gaseous YCp, name: (cyclopentadienyl)yttrium
functional: ωB97M-V//ωB97X-D3(BJ)
remark: a ground state's spin is unsure
cation relaxation energy (E_relaxed − E_neutral geometry): -0.06 eV
change in anion energy upon geometry optimization from the neutral structure: -0.03 eV

clean (0001) surface of cobalt, reaction [C5H14NSi]* + CoCp2 → C5H5* + [C5H14NSi]Co(C5H5)* (CoCp2 = bis(cyclopentadienyl)cobalt) at a full inhibitor layer of (dimethylamino)trimethylsilane (bound by SiMe3(NMe2) → SiC5H14N* + ½ H2; 2.0 per nm²), less one molecule per cell,, A = 1.47 nm², P = 10 Pa
functional: transition-state theory on rev-vdW-DF2//r2SCAN+rVV10
remark: not checked against measurements; from a constrained structure, not a true saddle; with estimated vibrations
log k (base 10, k in s⁻¹) for the surface reaction from the adsorbed state at 250 °C: -16.9

hydroxylated monoclinic ZrO2(-111) surface (4.5 bridging OH/nm²), surface Zr atom (bonded to 6 O, and to S of the adsorbate; 1.2 Å below the adsorbate-free surface's top heavy atom) beside reacted MeSH (split into CH3S (on Zr) and H (on O)), surface coverage 0.75 nm⁻²
functional: r2SCAN ΔSCF on r2SCAN+rVV10 geometries
remark: its lab check passed, but had no case like this; other products may be lower; less sure for a transition metal in a compound
ΔBE(Zr 3d5/2) vs. the substrate peak: -0.07 eV
Zr 3d5/2 XPS shift due to initial-state effects, measured from the substrate's own peak: 0.01 eV
screening component of the substrate-referenced zirconium 3d5/2 binding-energy shift: -0.08 eV

the gas-phase dissociative electron attachment e⁻ + P(tBu) → P + tBu⁻
functional: r2SCAN-D4//ωB97X-D3(BJ)
remark: not checked against measurements
thermochemical threshold at 0 K: 2.49 eV

amorphous phase of In-Ga-Zn-O with 5:1:6 cation stoichiometry, O atom (neighbours Ga at 1.86 Å (which has 4 O), Zn at 1.96 Å (4 O), In at 2.15 Å (5 O), Zn at 2.29 Å (4 O); 2.83 Å from the defect) at an O vacancy (charge +2; the missing O was bonded to 1 In, 1 Ga and 2 Zn; nearest metals In at 2.2 Å, Zn at 2.6 Å, Zn at 2.8 Å, Ga at 2.9 Å and Zn at 3.0 Å), 1 eV broadening, energies calibrated against the measured ZnO peak
functional: r2SCAN with half a core hole
remark: such values missed their lab check; a learned potential made the glass; the structure isn't a minimum in HSE06
oxygen K-edge XAS onset (0.25 Mb cross-section threshold): 531.38 eV
E_centroid (O K-edge XAS, 528–548 eV): 538.74 eV
position of the 1st of 3 absorption peaks at the O K edge: 535.4 eV
O K-edge absorption peak energy (2nd of 3 peaks): 537.6 eV
hν at O K-edge XAS peak 3 of 3: 543.2 eV

single B dopant replacing a host atom 4.4 Å under the W(110) surface, B moves off-site on relaxation
functional: rev-vdW-DF2
h_B above the clean-surface top atomic plane: -5.04 Å
deviation of the boron atom from the regular lattice position: 0.82 Å
d_min(B–W): 2.31 Å
atoms-in-molecules (AIM) charge of boron: -0.66 e
largest atomic displacement in the host lattice: 0.07 Å

a-SiO2 (4.1 OH/nm²), tricarbonyl(cycloheptatriene)molybdenum adsorbed on a full inhibitor layer of trimethoxy(propyl)silane (bound by Si(nPr)(OMe)3 + H* → SiC5H13O2* + CH4O; 2.8 per nm²), surface cell area 1.45 nm²
functional: transition-state theory on rev-vdW-DF2//r2SCAN+rVV10
remark: not checked against measurements; one patch of a glass that a learned potential made; the slab has a lower form; with estimated vibrations
log10 of the rate constant for non-dissociative desorption in s⁻¹ at 150 °C: 12.7

Si in place of one Ni atom 4.4 Å below the Ni-terminated δ-Ni2Si(100) surface, axes b < a < c
functional: r2SCAN+rVV10 on rescaled rev-vdW-DF2 geometries
remark: the same calculation in rev-vdW-DF2 missed its lab check on pure metals; the clean slab may be magnetic
Si_Ni defect formation energy (μ_Si from solid Si, μ_Ni from ferromagnetic bulk Ni): 1.53 eV

Gd-Ta co-doped Pbcn Hf0.5Zr0.5O2 (6.25 cat.% Gd, 6.25 cat.% Ta), zero stress, one Hf14Zr14Gd2Ta2O64 special quasirandom structure (SQS)
functional: r2SCAN+rVV10
effective CN of Gd: 5.9
mean bond distance of Gd to its bonded neighbours: 2.266 Å
effective CN of Hf: 5.7
mean bond distance of Hf to its bonded neighbours: 2.080 Å
effective CN of Zr: 5.7
mean bond distance of Zr to its bonded neighbours: 2.095 Å

atomic zinc overlayer on the molybdenum (110) surface, supercell area of 1.12 nm²
functional: rev-vdW-DF2
remark: not checked against measurements
average binding energy per adsorbate at 0.9 per nm², with negative meaning bound: -1.49 eV
average binding energy per adsorbate at 14.3 per nm², with negative meaning bound: -1.83 eV
average binding energy per adsorbate at 18.7 per nm², with negative meaning bound: -1.57 eV

reaction 19/3 AlI3(g) + 5 NiCl2(g) → Ni5Al3(s) + 10/3 AlCl3(g) + 19/2 I2(g)
functional: RPBE//rev-vdW-DF2
remark: this method missed its lab check, putting depositions too far uphill
electronic energy of reaction: -1.14 eV
Gibbs free energy of reaction at 200 °C and 1 bar partial pressure of each gas: -0.69 eV
Gibbs free energy of reaction at 300 °C and 1 bar partial pressure of each gas: -0.59 eV
Gibbs free energy of reaction at 400 °C and 1 bar partial pressure of each gas: -0.49 eV

GaN (wurtzite), Gd content 33.3% of cation sites, (0001) film, in-plane biaxial strain -1%, a single quasi-random Ga32Gd16N48 configuration
functional: DFT-PBEsol
remark: not checked against measurements
kt²: 5.7 %

calcium- and tantalum-codoped wurtzite GaN, with 4.17% and 2.08% of cation sites occupied, respectively, zero stress, one Ga45Ca2TaN48 special quasirandom structure (SQS)
functional: DFT-r2SCAN
remark: not checked against measurements
kt²: 1.8 %

reaction Co(acac)2(g) + 2/3 Si3H8(g) → CoSi2(s) + 3 C2H2(g) + 4 CO(g) + 20/3 H2(g), acac: acetylacetonate
functional: r2SCAN+rVV10//rev-vdW-DF2
remark: this method missed its lab check, putting depositions too far uphill
electronic energy of reaction: 12.89 eV
Gibbs free energy of reaction at 200 °C and 1 bar partial pressure of each gas: 3.48 eV
Gibbs free energy of reaction at 300 °C and 1 bar partial pressure of each gas: 1.84 eV
Gibbs free energy of reaction at 400 °C and 1 bar partial pressure of each gas: 0.18 eV

pyridine adsorbed on β-Si3N4(0001) with 6.0 F and 6.0 NH per nm², intact molecule, surface coverage 0.67 nm^-2
functional: HSE06-D3//r2SCAN+rVV10
remark: not checked against measurements
energy of adsorption, negative when adsorption is favorable: -0.52 eV

ZrNi2Al5 [I4/mmm], (100) top surface, current in that plane and perpendicular to [010], single crystal with fully diffuse surfaces
functional: r2SCAN + a Boltzmann size-effect model
remark: not checked against measurements; its bulk resistivity comes from a calculation that missed its lab check
film resistivity ρ at t = 5 nm, T = 295 K: 67.0 μΩ cm
film resistivity ρ at t = 10 nm, T = 295 K: 47.8 μΩ cm
film resistivity ρ at t = 20 nm, T = 295 K: 37.2 μΩ cm

step in which adsorbed H2O and adsorbed I react to give adsorbed HI and adsorbed OH on Ru(0001)
functional: rev-vdW-DF2
remark: not checked against measurements
reaction energy with each species adsorbed separately: 1.89 eV

rhodium cluster (n = 6) on a bare TiN(111) substrate with an titanium-terminated surface, lowest-energy structure found, unreacted with the surface
functional: DFT-PBEsol
remark: the same calculation in r2SCAN+rVV10 missed its lab check; a larger cell may hold a lower, longer shape; the slab's magnetism may be an artefact
energy per atom relative to the bulk metal: -0.55 eV
cluster binding energy per atom with respect to atoms in vacuum (> 0 if bound): 7.22 eV
splitting energy into 4-atom + 2-atom adsorbed clusters: 0.31 eV
splitting energy into 3-atom + 3-atom adsorbed clusters: 0.22 eV

Nb [Im-3m], Mo migration by the vacancy mechanism, on Nb's site, paired with a vacancy of Nb
functional: DFT-r2SCAN
remark: this method missed its lab check on differences between solutes
Q with thermal equilibrium vacancies: 3.95 eV
Q at fixed vacancy concentration: 1.16 eV

amorphous phase of In-Ga-Zn-O with 2:3:1 cation stoichiometry, O atom (of a hydroxyl; neighbours Ga at 1.86 Å (which has 4 O), Ga at 2.18 Å (5 O); H at 0.990 Å; 0.99 Å from the defect) at interstitial H (charge -1; as a hydroxyl; nearest metals Ga at 2.5 Å, Ga at 2.6 Å, Ga at 2.6 Å, In at 2.9 Å and In at 2.9 Å)
functional: LAK ΔSCF on r2SCAN geometries
remark: a learned potential made the glass; it may ionize in a larger cell; metals trap two of the electrons, and in HSE06 such forms are almost never as stable as charge +1; without the cell's charged background, about 0.2 eV higher per unit of positive charge
O 1s binding energy relative to the average for oxygen in the defect-free film: 0.83 eV

amorphous InGaZnO4 of low density (5.53 g/cm³), O atom (of those within 4 Å) whose 1s level changes most at an O vacancy (charge 0)
functional: HSE06 on r2SCAN geometries
remark: such values missed their lab check; a learned potential made the glass; some sites may ionize in a larger cell; some sites include a lasting rearrangement of the glass
average absolute ¹⁷O quadrupole coupling constant C_Q for 31 sites: 4.55 MHz
minimum magnitude of the ¹⁷O quadrupolar coupling constant C_Q over 31 sites: 2.16 MHz
unsigned ¹⁷O QCC (C_Q), max. over 31 sites: 6.45 MHz
SD (1σ) of abs(C_Q) for ¹⁷O over 31 sites: 0.99 MHz
average magnitude of C_Q = e²qQ/h for ¹⁷O over the 5 sites with a bonding environment of 2 Ga and 1 Zn: 5.18 MHz
average magnitude of C_Q = e²qQ/h for ¹⁷O over the 4 sites with a bonding environment of 2 In and 1 Ga: 4.88 MHz

Si(111), with one H on each top Si atom, F atom (bonded to Si of the surface; one of 2 alike) of reacted F2 (split into 2 × F (on Si)), coverage 0.87 per nm²
functional: r2SCAN ΔSCF on r2SCAN+rVV10 geometries
remark: not checked against measurements; other products may be lower
ΔEB(F 1s) relative to F-bound F in F2 gas: -6.51 eV
initial-state component of the F 1s binding-energy shift with respect to F bonded to one other F in the free F2 molecule: -3.40 eV
core-hole relaxation part of ΔEB(F 1s) w.r.t. F bound to a neighbouring F in gas-phase F2: -3.11 eV

amorphous ternary oxide containing indium and zinc in a mole ratio of 1 to 1, O atom (neighbours Zn at 2.10 Å (which has 4 O), In at 2.11 Å (5 O), In at 2.16 Å (6 O), In at 2.25 Å (5 O); 2.43 Å from the defect) at interstitial H (charge 0; as H on metal; nearest metals Zn at 1.8 Å, Zn at 1.8 Å, In at 2.9 Å, In at 3.0 Å and Zn at 3.2 Å)
functional: DFT-r2SCAN
remark: a learned potential made the glass; the structure isn't a minimum in HSE06; this form is never the stable one in HSE06
¹⁷O a_iso: -27.3 MHz
principal ¹⁷O HFCC (smallest in magnitude): -12.8 MHz
intermediate-magnitude principal value of the ¹⁷O hyperfine tensor: -12.9 MHz
principal ¹⁷O hyperfine coupling constant of largest magnitude: -56.2 MHz

Ti in place of one Ni atom in the top plane of the ferromagnetic Ni(111) surface
functional: rev-vdW-DF2
remark: this method missed its lab check on pure metals
Ti_Ni defect formation energy (μ_Ti from solid Ti, μ_Ni from ferromagnetic bulk Ni): -1.48 eV
segregation energy E_seg with respect to the same type of site at a depth of 4.0 Å (negative if this site is favoured): 0.08 eV

alpha-titanium aluminum carbide 312, r2SCAN-optimized geometry
functional: LAK
Sharvin conductance per unit area through the (0001) plane: 0.168 ×10¹⁵ S/m²
Sharvin conductance per unit area through the (10-10) plane: 0.449 ×10¹⁵ S/m²
Sharvin conductance per unit area through the (11-20) plane: 0.435 ×10¹⁵ S/m²
Sharvin conductance per unit area through the (10-11) plane: 0.446 ×10¹⁵ S/m²

one Al atom on free-standing monolayer h-BN with a 21.8° tilt boundary of pentagons and heptagons, with N-N bonds
functional: HSE06+rVV10 on r2SCAN+rVV10 geometries
remark: not checked against measurements; the highest hop lies on one face, not in the crossing
cross-layer diffusion barrier from the global-minimum site: 2.46 eV

3C-silicon carbide, substitutional Ge on the Si site, with 1 × 10²⁰ cm⁻³ of charge-neutral defects
functional: HSE06 (partly with r2SCAN force constants) + T-matrix and Boltzmann transport
remark: the same calculation in r2SCAN missed its lab check; may not be converged in the phonon mesh
reduction in lattice thermal conductivity at 300 K: 50 %
1/κ_defective − 1/κ_pristine at 300 K: 1.8 m K/kW

pair of neutral C and I atoms in vacuum, lowest state found, referenced to the free atoms
functional: scalar-relativistic r2SCAN
remark: not checked against measurements
interatomic potential at 1.8 Å: -2.516 eV
interatomic potential at 2 Å: -3.142 eV

pair of neutral Sr and Hg atoms in vacuum, lowest state found, referenced to the free atoms
functional: scalar-relativistic LDA
remark: not checked against measurements
interatomic potential at 0.35 Å: 10286.3 eV
interatomic potential at 0.4 Å: 7091.5 eV
interatomic potential at 0.45 Å: 4981.3 eV
interatomic potential at 0.5 Å: 3541.3 eV
interatomic potential at 0.6 Å: 1920.5 eV
interatomic potential at 0.7 Å: 1123.7 eV

SiCl(CH3)3···SiH2 reactant complex on the gas-phase insertion pathway to CH3SiH2SiCl(CH3)CH3, total electron spin 0
functional: PBE0-D3(BJ)//ωB97X-D3(BJ)
remark: not checked against measurements
ΔH_298 with respect to the isolated reactants: -56.6 kJ/mol

reaction SiBr* + H* → HBr* + Si* on Si/Ti-terminated C54-TiSi2(131) (axes a < b < c)
functional: rev-vdW-DF2
remark: not checked against measurements
reaction energy with each species adsorbed separately: 0.72 eV

amorphous HfO2 with 6.7 OH per nm², reaction HfCl4 → HfCl3* + Cl* at a full inhibitor layer of trimethoxy(propyl)silane (bound by Si(nPr)(OMe)3 + H* → SiC5H13O2* + CH4O; 2.5 per nm²), less one molecule per cell,, 1.19 nm² cell, gas at 10 Pa
functional: transition-state theory on ωB97M-V//r2SCAN+rVV10
remark: not checked against measurements; from a constrained structure, not a true saddle; one patch of a glass that a learned potential made; the product can fall back, so it assumes a further step that takes 1 s; with estimated vibrations
log10(net TOF / s⁻¹) at 150 °C, without competing reactions: -6.1
log10(net TOF / s⁻¹) at 250 °C, without competing reactions: -4.8
log10(net TOF / s⁻¹) at 350 °C, without competing reactions: -4.0